First-principles data

Task: estimate the r2SCAN result for In3AlGa2P5Bi in Cm.
Answer: mean bond length at the Al site for 4-fold coordination 2.421 Å and mean bond length at the Ga site for 4-fold coordination 2.498 Å

Q: What does r2SCAN give for B2Al2PAs3 in Cm, monoclinic?
A: The mean bond length at the Al site for 4-fold coordination is 2.357 Å.

Q: What does HSE06 give for Cu2AlGaS2Se2 in C2, monoclinic?
A: The mean bond length at the Al site for 4-fold coordination is 2.334 Å and the mean bond length at the Ga site for 4-fold coordination is 2.359 Å.

Q: What does HSE06+D3 give for Al2SeS in P2/m, monoclinic?
A: The mean bond length at the Al site for 4-fold coordination is 2.423 Å.